Crystal, Space group, Theory, Average DOS within approximately ±0.2 eV of the Fermi level [states/eV per atom], Spin polarization near EF [%], Maximum spin magnetic moment on a single atom [μB]
TiVCl₆, #162, PBE+D3(BJ), 0.655, 72.16, 1.848